At the HSE06 level, the (10-10) surface of BaRuV2O8 (P-3m1) (9.5 Å film) shows a largest local magnetic moment (spin contribution) of 0.591 μB.
At the PBEsol level, rhombohedral Sc2TiVO6 (#146) (remark: not the ground state) shows a largest local magnetic moment (spin contribution) of 1.826 μB.
According to r2SCAN+rVV10, trigonal KMnSbI6 (#149) has a largest local magnetic moment (spin contribution) of 4.644 μB.
According to PBEsol, a neutral C interstitial defect in tetragonal NpNi2Si2 (#139) (40-atom host supercell) (remark: doubtful: the result may have an error that comes from the set-up or the analysis) has a largest local magnetic moment (spin contribution) of 3.255 μB.
At the HSE06 level, hexagonal Na2TaVSe4 (11-20) (#187) (3.5 Å slab) shows a largest local magnetic moment (spin contribution) of 2.014 μB.
According to PBEsol, the (11-20) surface of La2NiTiO6 (R-3) (11.1 Å film) (remark: not the ground state) has a largest local magnetic moment (spin contribution) of 1.524 μB.
According to r2SCAN+rVV10, tetragonal Cs3MnF7 (#127) has a largest local magnetic moment (spin contribution) of 2.569 μB.
According to mBEEF, monoclinic Ni3Se4O10Cl2 (#12) (remark: not the ground state) has a largest local magnetic moment (spin contribution) of 1.672 μB.
According to LAK, orthorhombic AgCo2GaF8 (#65) (remark: not the ground state) has a largest local magnetic moment (spin contribution) of 2.745 μB.
At the HLE17 level, Ca2CrPO7 (Cm) shows a largest local magnetic moment (spin contribution) of 1.062 μB.
According to HSE06, the (11-20) surface of SrNi2F6 (P-31m) (10.4 Å film) has a largest local magnetic moment (spin contribution) of 1.797 μB.
At the TM level, orthorhombic Cs2CuMnI2Cl4 (#69) shows a largest local magnetic moment (spin contribution) of 4.189 μB.
According to HLE17, a two-dimensional (2D) nanosheet of monoclinic ZnMoF6 (#12) (N = 2 layers) has a largest local magnetic moment (spin contribution) of 1.797 μB.
According to AM05, β-cobaltous sulfate (remark: not the ground state) has a largest local magnetic moment (spin contribution) of 2.580 μB. As measured, it has an ordered moment of 3.2 μB (β, powder, for Co, non-collinear antiferromagnetic state, low temperature, neutron diffraction).
At the HISS level, V2AgO6 (P-1) shows a largest local magnetic moment (spin contribution) of 0.620 μB.
According to PBEsol, hexagonal Gd3CoAlS7 (#173) has a largest local magnetic moment (spin contribution) of 6.925 μB.
According to r2SCAN, a Ru dopant on a Rh site in cubic KSrRhH6 (#216) (1/8 substitution) (remark: doubtful) has a largest local magnetic moment (spin contribution) of 0.601 μB.
At the mTASK level, a Nb dopant on a Si site (site 1 of 2) in two-layer pseudowollastonite (monocalcium silicate) (1/6 substitution) (remark: doubtful: differences from other cells or methods may come from unequal k-meshes, smearings or other settings) shows a largest local magnetic moment (spin contribution) of 0.843 μB.
According to PBEsol, tetragonal URh2Ge2 (100) (#129) (6.2 Å slab) (remark: not the ground state; doubtful: the cell's symmetry or starting geometry may have kept it from a lower structure) has a largest local magnetic moment (spin contribution) of 2.180 μB.
At the r2SCAN+D3(BJ)-ATM level, monoclinic VNbO4 (110) (#12) (7.3 Å slab) shows a largest local magnetic moment (spin contribution) of 1.586 μB.
According to PBEsol, a Li dopant on a Mn site in tetragonal CsMnAs (#129) (1/8 substitution) has a largest local magnetic moment (spin contribution) of 3.348 μB.
At the HSE06 level, tetragonal YUO4 (#141) shows a largest local magnetic moment (spin contribution) of 0.886 μB.
At the rVV10 level, CuRuBr6 (C2/m) shows a largest local magnetic moment (spin contribution) of 1.208 μB.
According to LC-ωPBE, a neutral Rb vacancy defect in orthorhombic RbKPtTe2 (#44) (40-atom host supercell) has a largest local magnetic moment (spin contribution) of 0.104 μB.
According to LDA+U, Na2ScCrSe4 (P2/m) has a largest local magnetic moment (spin contribution) of 3.242 μB.
At the HSE06 level, the (010) facet of orthorhombic europic fluoride (EuF3) (#62) (10.5 Å slab) shows a largest local magnetic moment (spin contribution) of 5.949 μB.
At the r2SCAN+rVV10 level, a Rb dopant on a Ba site in triclinic Ba2LaRuO6 (#2) (1/6 substitution) (remark: not the ground state; doubtful: differences from other cells or methods may come from unequal k-meshes, smearings or other settings) shows a largest local magnetic moment (spin contribution) of 1.643 μB.
At the r2SCAN level, Li-aegirine (LiFeSi2O6) (#15) (remark: not the ground state) shows a largest local magnetic moment (spin contribution) of 4.051 μB.
According to HSE06, triclinic MgMnBr6 (#2) has a largest local magnetic moment (spin contribution) of 3.676 μB.
According to r2SCAN, cubic MgV4S8 (#216) has a largest local magnetic moment (spin contribution) of 1.491 μB.
According to LDA, a neutral Br vacancy defect in a sheet of yttrium tribromide (YBr3) (32-atom host supercell) (remark: doubtful: the cell's symmetry or starting geometry may have kept it from a lower structure) has a largest local magnetic moment (spin contribution) of 0.177 μB.
According to r2SCAN, tetragonal Ba3Ni2O6 (101) (#139) (7.6 Å slab) has a largest local magnetic moment (spin contribution) of 1.751 μB.